Computed values

With r²SCAN, we obtain for tetragonal cesium ytterbium chloride (Cs₂YbCl₄) in I4/mmm, no. 139 (biaxially strained by +1.5% in the (001) plane, cell otherwise fixed) a calculated minimum direct band gap of 0.690 eV.